Computed values

| formula | case | theory | remark | result |
|---|---|---|---|---|
| amorphous In-Ga-Zn-O (In:Ga:Zn = 4:1:1) | In atom (neighbours O at 2.05, 2.12, 2.14 and 2.32 Å; nearest metal Zn at 3.21 Å; 1.99 Å from the defect) with the most spin in its sphere at an O vacancy (charge +1; the missing O was bonded to 3 In and 1 Zn; nearest metals In at 2.0 Å, In at 2.3 Å, Zn at 2.4 Å, In at 2.4 Å and Zn at 3.2 Å) | HSE06 on r2SCAN geometries | a learned potential made the glass; it may ionize in a larger cell; this form is never the stable one in HSE06 | net s spin on the atom (in its PAW sphere) 0.103 electrons; net p spin on the atom (in its PAW sphere) 0.069 electrons; net d spin on the atom (in its PAW sphere) 0.009 electrons |
| amorphous InGaZnO4 of low density (5.24 g/cm³) | Zn atom (neighbours O at 1.90, 1.95 and 2.06 Å; H at 1.64 Å; nearest metal Zn at 2.82 Å; 1.64 Å from the defect) at an O vacancy holding one H (charge 0; as H on metal; the missing O was bonded to 1 Ga and 2 Zn; nearest metals Ga at 1.8 Å, Zn at 1.9 Å, Zn at 2.1 Å, Zn at 2.8 Å and Zn at 3.8 Å) | r2SCAN | a learned potential made the glass; it may ionize in a larger cell; this form is never the stable one in HSE06 | net s spin on the atom (in its PAW sphere) 0.008 electrons; net p spin on the atom (in its PAW sphere) 0.011 electrons; net d spin on the atom (in its PAW sphere) 0.008 electrons |
| amorphous In-Ga oxide (In:Ga = 1:1) | In atom (neighbours O at 2.14, 2.15, 2.16, 2.18, 2.18 and 2.24 Å; nearest metal Ga at 3.04 Å; 4.72 Å from the defect) at an O vacancy (charge +1; the missing O was bonded to 2 In and 1 Ga; nearest metals Ga at 1.7 Å, In at 1.9 Å, In at 2.7 Å, Ga at 3.1 Å and Ga at 3.2 Å) | LAK on r2SCAN geometries | a learned potential made the glass; this form is never the stable one in HSE06 | net s spin on the atom (in its PAW sphere) 0.002 electrons; net p spin on the atom (in its PAW sphere) 0.002 electrons; net d spin on the atom (in its PAW sphere) 0.001 electrons |
| amorphous In-Ga-Zn-O (In:Ga:Zn = 1:1:4) | Zn atom (neighbours O at 1.90, 1.93, 1.96 and 2.07 Å; nearest metal Zn at 3.05 Å; 3.33 Å from the defect) at interstitial H (charge 0; as H on metal; nearest metals Zn at 1.8 Å, Zn at 1.8 Å, Ga at 3.1 Å, In at 3.1 Å and Zn at 3.2 Å) | LAK on r2SCAN geometries | a learned potential made the glass; the structure isn't a minimum in HSE06; this form is never the stable one in HSE06 | net s spin on the atom (in its PAW sphere) -0.001 electrons; net p spin on the atom (in its PAW sphere) -0.001 electrons; net d spin on the atom (in its PAW sphere) 0.003 electrons |
| amorphous In-Ga-Zn oxide (In:Ga:Zn = 1:2:1) | In atom (neighbours O at 2.07, 2.10, 2.19, 2.20 and 2.28 Å; nearest metal Ga at 2.96 Å; 4.21 Å from the defect) at an O vacancy (charge +1; the missing O was bonded to 2 Ga and 1 Zn; nearest metals Ga at 1.9 Å, Zn at 1.9 Å, Ga at 1.9 Å, Ga at 3.1 Å and Ga at 3.3 Å) | LAK on r2SCAN geometries | a learned potential made the glass; the structure isn't a minimum in HSE06; this form is never the stable one in HSE06 | net s spin on the atom (in its PAW sphere) 0.001 electrons; net p spin on the atom (in its PAW sphere) 0.000 electrons; net d spin on the atom (in its PAW sphere) 0.000 electrons |
| amorphous In-Ga-Zn oxide (In:Ga:Zn = 1:4:1) | In atom (neighbours O at 2.06, 2.14, 2.24, 2.24 and 2.63 Å; nearest metal Ga at 3.01 Å; 1.98 Å from the defect) with the most spin in its sphere at an O vacancy (charge +1; the missing O was bonded to 1 In, 1 Ga and 1 Zn; nearest metals Ga at 1.7 Å, In at 2.0 Å, Zn at 2.5 Å, Ga at 3.2 Å and Ga at 3.5 Å) | LAK on r2SCAN geometries | a learned potential made the glass; this form is never the stable one in HSE06 | net s spin on the atom (in its PAW sphere) 0.066 electrons; net p spin on the atom (in its PAW sphere) 0.069 electrons; net d spin on the atom (in its PAW sphere) 0.010 electrons |
| amorphous In-Ga-Zn-O (In:Ga:Zn = 2:1:3) | In atom (neighbours O at 2.12, 2.13, 2.17 and 2.26 Å; nearest metal In at 3.16 Å; 2.06 Å from the defect) with the most spin in its sphere at an O vacancy (charge +1; the missing O was bonded to 2 In and 1 Zn; nearest metals In at 2.1 Å, In at 2.3 Å, Zn at 2.3 Å, In at 3.0 Å and In at 3.2 Å) | HSE06 on r2SCAN geometries | a learned potential made the glass; this form is never the stable one in HSE06 | net s spin on the atom (in its PAW sphere) 0.125 electrons; net p spin on the atom (in its PAW sphere) 0.073 electrons; net d spin on the atom (in its PAW sphere) 0.008 electrons |
| amorphous In-Ga-Zn-O (In:Ga:Zn = 2:1:1) | In atom (neighbours O at 2.10, 2.18, 2.18, 2.20, 2.29 and 2.39 Å; nearest metal In at 3.20 Å; 5.14 Å from the defect) at an O vacancy (charge +1; the missing O was bonded to 3 In and 1 Zn; nearest metals In at 1.9 Å, Zn at 2.2 Å, In at 2.3 Å, In at 2.4 Å and Ga at 3.3 Å) | LAK on r2SCAN geometries | a learned potential made the glass; this form is never the stable one in HSE06 | net s spin on the atom (in its PAW sphere) 0.002 electrons; net p spin on the atom (in its PAW sphere) 0.000 electrons; net d spin on the atom (in its PAW sphere) 0.000 electrons |
| amorphous indium-zinc oxide (1:1 In:Zn) | In atom (neighbours O at 2.05, 2.14, 2.17, 2.23 and 2.42 Å; H at 2.12 Å; nearest metal Zn at 3.03 Å; 2.12 Å from the defect) at an O vacancy holding two H (charge +1; as two H on metals; the missing O was bonded to 2 In and 1 Zn; nearest metals Zn at 1.8 Å, In at 2.1 Å, In at 2.2 Å, In at 3.2 Å and In at 3.4 Å) | LAK on r2SCAN geometries | a learned potential made the glass; the structure isn't a minimum in HSE06; this form is never the stable one in HSE06 | net s spin on the atom (in its PAW sphere) -0.002 electrons; net p spin on the atom (in its PAW sphere) -0.001 electrons; net d spin on the atom (in its PAW sphere) 0.002 electrons |
| Ga2O3 with an amorphous structure | Ga atom (neighbours O at 1.82, 1.88 and 1.88 Å; nearest metal Ga at 3.15 Å; 1.83 Å from the defect) with the most spin in its sphere at an O vacancy (charge +1; the missing O was bonded to 3 Ga; nearest metals Ga at 1.8 Å, Ga at 1.9 Å, Ga at 2.2 Å, Ga at 3.4 Å and Ga at 3.5 Å) | r2SCAN | a learned potential made the glass; this form is never the stable one in HSE06 | net s spin on the atom (in its PAW sphere) 0.128 electrons; net p spin on the atom (in its PAW sphere) 0.119 electrons; net d spin on the atom (in its PAW sphere) 0.006 electrons |
| amorphous gallium-zinc oxide (1:5 Ga:Zn) | O atom (neighbours Ga at 1.82 Å (which has 3 O), Zn at 1.93 Å (4 O), Zn at 2.09 Å (4 O); 2.88 Å from the defect) at an O vacancy (charge +1; the missing O was bonded to 1 Ga and 3 Zn; nearest metals Ga at 1.7 Å, Zn at 1.9 Å, Zn at 2.2 Å, Zn at 2.7 Å and Zn at 3.3 Å) | r2SCAN | a learned potential made the glass; the structure isn't a minimum in HSE06; this form is never the stable one in HSE06 | net s spin on the atom (in its PAW sphere) 0.003 electrons; net p spin on the atom (in its PAW sphere) 0.076 electrons |
| amorphous indium-zinc oxide (5:1 In:Zn) | In atom (neighbours O at 2.10, 2.12, 2.22, 2.23, 2.31 and 2.46 Å; nearest metal Zn at 3.14 Å; 4.61 Å from the defect) at interstitial H (charge 0; as H on metal; nearest metals Zn at 1.9 Å, Zn at 2.8 Å, Zn at 3.0 Å, In at 3.0 Å and In at 3.1 Å) | LAK on r2SCAN geometries | a learned potential made the glass; this form is never the stable one in HSE06 | net s spin on the atom (in its PAW sphere) 0.002 electrons; net p spin on the atom (in its PAW sphere) 0.003 electrons; net d spin on the atom (in its PAW sphere) 0.002 electrons |